First-principles data

Task: estimate the r²SCAN+rVV10 result for WF$_{6}$ precursor or reactant on a fluorinated monoclinic ZrO$_{2}$($\bar{1}$11) surface with 18.0 fluorine atoms per nm² (undissociated, 0.75 molecules/nm²) (remark: the surface is metastable, as it has a lower form).
Answer: shortest F_ads–Zr_surf bond distance 2.47 Å and largest adsorption-induced change in W-F bond length 0.055 Å